{"compound": "Zr3AuC", "space_group": "Cmcm", "method": "DFT-PBEsol", "Debye temperature from elastic wave velocities [K]": 360.4}